{"compound": "gaseous SbCl2", "method": "PBE0-D3(BJ)", "Sb-Cl bond distance, center to ligand [Å]": 2.336, "IAO partial charge of the central Sb atom [e]": 0.70, "Bader partial charge on the Sb centre [e]": 1.08}